Calculated properties

With PET-OMat-S (machine-learned potential), we obtain for 1T-TiSe2 (P-3m1) (at 4 GPa, started as P-3c1) (remark: doubtful: it includes the strain energy of another functional's geometry) an enthalpy relative to the R-3m structure of -56.06 meV/atom.